Simulation summary

We ran DFT (r2SCAN) on Mo4Zn5 (I4/mmm) and found that its E_form is 0.04 eV per atom.

When LaCrFeC2 (I-4m2) is calculated with DFT (r2SCAN), the E_form is -0.12 eV per atom.

We ran DFT (r2SCAN) on CoSi4 (P3121) and found that its E_form is -0.07 eV per atom.

When Cs2Pb2ICl5 (Amm2) is calculated with r2SCAN+rVV10, the E_form is -1.70 eV per atom.

When Ce2NSCl2 (Pmc21) is calculated with r2SCAN+rVV10, the E_form is -2.28 eV per atom.

We ran DFT (r2SCAN) on TaV2InC2 (P63/mmc) and found that its E_form is -0.54 eV per atom.

We ran r2SCAN+rVV10 on Cs3Ge2Cl7 (I4/mmm) and found that its E_form is -1.70 eV per atom.

We ran DFT (r2SCAN) on Zr3N2S (P63/mmc) and found that its E_form is -1.84 eV per atom.

We ran DFT (r2SCAN) on SrLa2Mg9 (R-3m) and found that its E_form is -0.10 eV per atom.

When Cs2NaAu3F12 (R-3) is calculated with DFT (r2SCAN), the E_form is -1.95 eV per atom.

We ran DFT (r2SCAN) on BaPd2As2 (P4/nmm) and found that its E_form is -0.84 eV per atom.

We ran DFT (r2SCAN) on Sr2NiPd4Ge3 (P-4m2) and found that its E_form is -0.59 eV per atom.

We ran r2SCAN+rVV10 on Ag2PbAuBr8 (P2/m) and found that its E_form is -0.41 eV per atom.

We ran r2SCAN+rVV10 on CsLiNpTe3 (Cmcm) and found that its E_form is -1.25 eV per atom.

When NaAgMnBr4 (Imma) is calculated with r2SCAN+U+rVV10, the E_form is -1.13 eV per atom.

We ran DFT (r2SCAN) on Au2Sn (I4/mmm) and found that its E_form is -0.04 eV per atom.

When NbPd4 (I4/m) is calculated with DFT (r2SCAN), the E_form is -0.37 eV per atom.

When C14H14MnN4O4 (Iba2) is calculated with r2SCAN+rVV10, the E_form is -0.25 eV per atom.

We ran r2SCAN+rVV10 on SnSb3As (Cc) and found that its E_form is 0.05 eV per atom.

We ran r2SCAN+rVV10 on Cs3Ca2At2Br5 (I4/mmm) and found that its E_form is -2.07 eV per atom.

When SrBi (C2/m) is calculated with r2SCAN+rVV10, the E_form is -0.95 eV per atom.

When Y2Pt4InAl3 (P-4m2) is calculated with DFT (r2SCAN), the E_form is -1.11 eV per atom.

When Tl2NiVF6 (Fm-3m) is calculated with r2SCAN+U, the E_form is -2.39 eV per atom.

We ran DFT (r2SCAN) on RhCu (R-3m) and found that its E_form is 0.06 eV per atom.